First-principles data

Q: What does HISS+SOC give for Hf2CN4(10-11) [P-3m1, trigonal] (5.7 Å thick film)?
A: The valence band maximum below the vacuum level is 6.69 eV.

Task: estimate the r²SCAN result for SnPbTe2(11-20) [R-3m, rhombohedral] (4.5 Å thick film).
Answer: valence band maximum below the vacuum level 4.81 eV

Q: What does WC give for the (100) surface of TlGaSe2 [I4/mcm] (15.9 Å film)?
A: The valence band maximum below the vacuum level is 5.60 eV.

Q: What does GGA-PBEsol give for SnPb4S5(100) [I4/m, tetragonal] (4.6 Å thick film)?
A: The valence band maximum below the vacuum level is 4.34 eV.

Task: estimate the r²SCAN result for AuFrI2Cl(100) [I4/mmm, tetragonal] (16.2 Å thick film).
Answer: valence band maximum below the vacuum level 6.08 eV

Q: What does r²SCAN+D3(BJ) give for a free-standing 2D crystal of SnTiHf2S8 [C2/m, monoclinic] (1 layer thick)?
A: The valence band maximum below the vacuum level is 6.69 eV.

Q: What does LAK give for the (11-20) surface of In4GaAs5 [R3m] (8.5 Å film)?
A: The valence band maximum below the vacuum level is 5.22 eV.

Task: estimate the GGA-PBEsol result for the (100) surface of Cd4HgSeTe4 [Imm2] (9.1 Å film).
Answer: valence band maximum below the vacuum level 5.29 eV

Task: estimate the LDA result for Bi2O2S(100) [Pnnm, orthorhombic] (5.7 Å thick film).
Answer: valence band maximum below the vacuum level 5.46 eV

Q: What does GGA-PBEsol give for a slab model of the (010) surface of ZnCd4S5 (thickness ≈ 10 Å, indexed as {110} in the underlying cubic cell, O substituted for the outermost S)?
A: The valence band maximum below the vacuum level is 5.46 eV.

Q: What does HISS give for Cs2TeI4(101) [I4/mmm, tetragonal] (19.3 Å thick film)?
A: The valence band maximum below the vacuum level is 5.83 eV.

Q: What does HISS+SOC give for the (101) surface of LaAgOSe [P4/nmm] (11.2 Å film)?
A: The valence band maximum below the vacuum level is 3.65 eV.

Task: estimate the GGA-PBEsol result for InCaCsBr6(11-20) [P312, trigonal] (10.8 Å thick film).
Answer: valence band maximum below the vacuum level 6.63 eV

Task: estimate the HSE result for AlGa2AsSe3(010) [Cm, monoclinic] (5.8 Å thick film) (remark: doubtful: the cell's symmetry or starting geometry may have kept it from a lower structure).
Answer: valence band maximum below the vacuum level 5.55 eV

Q: What does GGA-PBEsol give for GaCuSr2O3S(100) [P4/nmm, tetragonal] (9.6 Å thick film)?
A: The valence band maximum below the vacuum level is 3.22 eV.

Task: estimate the r²SCAN+D4 result for In5P2As3(100) [I-4m2, tetragonal] (6.4 Å thick film).
Answer: valence band maximum below the vacuum level 5.17 eV

Q: What does HISS give for GaInS2(010) [P21/m, monoclinic] (7.3 Å thick film)?
A: The valence band maximum below the vacuum level is 5.76 eV.

Q: What does HSE give for AuScBaSe3(010) [P21/m, monoclinic] (6.1 Å thick film)?
A: The valence band maximum below the vacuum level is 4.95 eV.

Task: estimate the N12-SX result for the (010) surface of InAl3P3As [Cm] (9.9 Å film).
Answer: valence band maximum below the vacuum level 5.88 eV

Q: What does SOGGA give for a slab model of the (001) surface of CaLiAs (ca. 8 Å thick)?
A: The valence band maximum below the vacuum level is 2.63 eV.

Task: estimate the rev-vdW-DF2 result for Li3As(0001) [P63/mmc, hexagonal] (3.9 Å thick film).
Answer: valence band maximum below the vacuum level 3.03 eV

Task: estimate the LDA result for Ge2STe(010) [P21/m, monoclinic] (10.0 Å thick film).
Answer: valence band maximum below the vacuum level 5.13 eV

Task: estimate the GGA-PBEsol result for Mg5STe4(100) [I-4m2, tetragonal] (4.5 Å thick film) (remark: doubtful: the cells may differ in a second way, such as a distortion that only some of them made, so their differences needn't come from the stated change).
Answer: valence band maximum below the vacuum level 5.44 eV

Task: estimate the r²SCAN result for Ag2ClBr(110) [I-42d, tetragonal] (4.2 Å thick film).
Answer: valence band maximum below the vacuum level 6.31 eV